Calculated properties

CaMgFe2O5 [Cmcm] was studied in r2SCAN+U, where its bulk modulus equals 172 GPa.

LiMo₂O₄ [No. 9] was studied in r2SCAN+U, where its bulk modulus equals 91 GPa.

Within r2SCAN+rVV10, Sc6Zr3Ru4Cd2Zn3 [P-3m1] is found to have a bulk modulus of 115 GPa.

Within r2SCAN+rVV10, Cs8HgTl4In6 [R-3] (no spin) is found to have a bulk modulus of 12 GPa.

ZrIn₂ [No. 141] was studied in r2SCAN, where its bulk modulus equals 91 GPa.

Mn3Ti5N5 [P4/mmm] was studied in r2SCAN, where its bulk modulus equals 188 GPa.

NaTa₃O₅F [No. 71] was studied in r2SCAN, where its bulk modulus equals 180 GPa.

Within r2SCAN, BeGeO₃ [No. 63] is found to have a bulk modulus of 209 GPa.

W₄MnB₄ [No. 71] was studied in r2SCAN, where its bulk modulus equals 294 GPa.

Within r2SCAN, Ta₃WMo [No. 12] is found to have a bulk modulus of 236 GPa.

LaMn₃V₄O₁₂ [No. 204] was studied in r2SCAN+U, where its bulk modulus equals 213 GPa.

Ni₂CoS₆ [No. 147] was studied in r2SCAN, where its bulk modulus equals 100 GPa.